We ran DFT (PBEsol) on Sb substituting for Cu (site 2 of 2) in BaCu3O4 (Cmmm) (1 in 12) (remark: doubtful: the moment doesn't fit the electron count, so bands are partly filled on this k-mesh) and found that its near-Fermi-level density of states (DOS, window half-width ≈ 0.4 eV) is 0.308 states/eV per atom, its degree of spin polarisation around EF is -2.72 %, its total spin magnetic moment of the cell is 0.919 μB and its largest on-site spin moment is 0.309 μB. We ran DFT (PBEsol) on AuCuSi (F-43m) (remark: doubtful) and found that its near-Fermi-level density of states (DOS, window half-width ≈ 0.4 eV) is 0.387 states/eV per atom. When a neutral Hf self-interstitial (Hfᵢ) in HfRe₃S₄Te₄ (R3m) (periodic cell with 24 atoms) is calculated with HSE06 hybrid DFT, the near-Fermi-level density of states (DOS, window half-width ≈ 0.4 eV) is 0.218 states/eV per atom. When a neutral C vacancy (VC) in Ti₃AuC (Pm3̄m) (periodic cell with 40 atoms) is calculated with OFR2, the near-Fermi-level density of states (DOS, window half-width ≈ 0.4 eV) is 0.745 states/eV per atom. When Re on the Si site (ReSi) in β1-Ni₃Si (25% Re doping) is calculated with AM05, the near-Fermi-level density of states (DOS, window half-width ≈ 0.4 eV) is 0.782 states/eV per atom. When Ti12PtIn3 (P4/mmm) is calculated with r2SCAN+SOC, the near-Fermi-level density of states (DOS, window half-width ≈ 0.4 eV) is 1.281 states/eV per atom. We ran HSEsol on Sn on the Sb site (SnSb) in Mo₅Sb₄ (I4/m) (1 out of 12) and found that its near-Fermi-level density of states (DOS, window half-width ≈ 0.4 eV) is 0.422 states/eV per atom. When Hf on the Ti site (HfTi) (14-fold site) in Ti₂Sn (P6₃/mmc) (1 out of 24) is calculated with r2SCAN meta-GGA, the near-Fermi-level density of states (DOS, window half-width ≈ 0.4 eV) is 0.765 states/eV per atom. We ran r2SCAN meta-GGA on Na on the Nb site (NaNb) (5-fold site) in Ba₂Nb₅O₉ (P4/mmm) (1 out of 10) and found that its near-Fermi-level density of states (DOS, window half-width ≈ 0.4 eV) is 0.139 states/eV per atom. We ran r2SCAN meta-GGA on AgCu4Sn (F-43m) and found that its near-Fermi-level density of states (DOS, window half-width ≈ 0.4 eV) is 0.358 states/eV per atom. We ran DFT (PBEsol) on a neutral Ru vacancy (VRu) in Cr₂Ru (Fd3̄m) (periodic cell with 24 atoms) and found that its near-Fermi-level density of states (DOS, window half-width ≈ 0.4 eV) is 0.905 states/eV per atom. When Zr substituting for Sc (8-fold site) in Sc4IrPt2Zn (R-3m) (1 in 16) is calculated with optPBE-vdW, the near-Fermi-level density of states (DOS, window half-width ≈ 0.4 eV) is 0.682 states/eV per atom. We ran HSE06 hybrid DFT on Sn8Si4Ge11N (Amm2) and found that its near-Fermi-level density of states (DOS, window half-width ≈ 0.4 eV) is 0.145 states/eV per atom. We ran HISS on Ni substituting for Pt (site 1 of 3) in Pt3Si (C2/m) (1 in 24) and found that its near-Fermi-level density of states (DOS, window half-width ≈ 0.4 eV) is 0.192 states/eV per atom. When MgMnIn4Se8 (R3m) is calculated with DFT (PBEsol) (remark: not the ground state), the near-Fermi-level density of states (DOS, window half-width ≈ 0.4 eV) is 0.156 states/eV per atom, the degree of spin polarisation around EF is 52.64 % and the largest on-site spin moment is 4.209 μB. We ran r2SCAN meta-GGA on Re substituting for Nb in D022 NbAl3 (I4/mmm) (1 in 9) and found that its near-Fermi-level density of states (DOS, window half-width ≈ 0.4 eV) is 0.213 states/eV per atom.